First-principles data

ordered KIn₀.₅Ga₀.₅Te₂ [I4̄, no. 82] by DFT-HSE06 (remark: doubtful: the cell and its end members may not have kept one structure) => mixing enthalpy with respect to I4̄2d KGaTe₂ and I4̄2d KInTe₂ 1.091 meV/atom